Simulation summary

Formula	Space group	Functional	Result
PbBe3O4	P-62c	PBE	net moment 0.0 μB per atom
Ca2Hf5O12	P1, no. 1	PBE	volume 13 Å³ per atom
Ni4GaSi	Pmn21, no. 31	r2SCAN	energy of formation -0.4 eV per atom
Na2CdS2	Ibam, no. 72	r2SCAN	volume 24 Å³ per atom
OsP4H4	C2/m, no. 12	HSE06	calculated band gap 0.0 eV
LuZrNi4B	F-43m, no. 216	r2SCAN	energy of formation -0.1 eV per atom
ZrVN	P4/nmm, no. 129	PBE	energy of formation -1.2 eV per atom
Cs2InAsBr6	Fm-3m, no. 225	HSE06	calculated band gap 0.0 eV
Na2ThP2	P-3m1	r2SCAN+rVV10	volume 24 Å³ per atom
Sr2MgGe2O7	P-421m, no. 113	r2SCANh	calculated least direct gap 5.41 eV; density 4.29 g/cm³; energy above competing phases -10 meV/atom
CsRbFe2Te4	P2/c, no. 13	r2SCAN+rVV10	calculated band gap 0.8 eV
MoNiB	Pnma, no. 62	r2SCAN	net moment 0.0 μB per atom